Computed values

Within r²SCAN+rVV10, a vacuum-separated Hf₀.₅Zr₀.₅O₂ (011) slab containing 8 cation planes and constructed from the non-centrosymmetric orthorhombic structure (space group Pca2_1) (peroxide-forming O adatoms at a coverage of 3 per 37 Å² on each side, polar axis along [001], Hf and Zr on alternating planes) (remark: not checked against measurements; includes the effect of the field from its faces' net charge) is found to have a surface excess energy per unit area relative to the parent crystal and gaseous O₂ at 0 K, averaged over both sides of 2.499 J/m^2 and an energy with respect to the bulk monoclinic (P21/c) phase and isolated O₂ at 0 K of 769.5 meV per cation. Within LDA on r²SCAN+rVV10 geometries, an unsupported 8-cation-layer ZrO₂ (110) slab cleaved from the cubic Fm-3m phase (double-sided H₂O adsorption, 3 per side per 36 Å² cell) (remark: not checked against measurements; the film left that phase as it relaxed, and what it became depends on the search) is found to have a surface excess energy per unit area relative to the parent crystal and gaseous H₂O at 0 K, averaged over both sides of -0.811 J/m^2 and an energy with respect to the bulk monoclinic (P21/c) phase and isolated H₂O at 0 K of -136.1 meV per cation. Within LDA on r²SCAN+rVV10 geometries, a freestanding (110)-oriented tetragonal HfO₂ (P42/nmc) thin film with a thickness of 2 cation layers (lattice allowed to relax in the film plane, areas evaluated as cut, nothing adsorbed, axes of the 3.6 × 3.6 × 5.2 Å cell) (remark: not checked against measurements; the film left that phase as it relaxed, and what it became depends on the search) is found to have a slab energy in excess of the bulk crystal divided by the total area of both surfaces of 0.950 J/m^2, an E − E(bulk monoclinic P21/c) of 885.3 meV per cation and an absolute difference in E_vac between the top and bottom surfaces of 0.00 eV. an isolated (0001)-oriented La₂O₃ film with 4 cation layers, taken from the hexagonal P-3m1 structure (indexed on a 3.9 × 3.9 × 6.1 Å cell, 2×2 supercell, 1 O per face each replaced by 2 Cl, per 53 Å² cell) was studied in one-shot HSE06 on r²SCAN+rVV10 orbitals and geometries (remark: not checked against measurements; the film left that phase as it relaxed, and what it became depends on the search), where its surface excess energy per unit area, averaged over the top and bottom surfaces and referenced to the crystal and free HCl and H₂O at 0 K equals -0.075 J/m^2, its energy relative to the bulk hexagonal (P-3m1) phase and free HCl and H2O at 0 K equals -31.2 meV per cation and its total-energy change per oxygen atom of the bare film replaced by 2 Cl, with uptake of HCl and release of H₂O (exothermic if negative) equals -2.658 eV.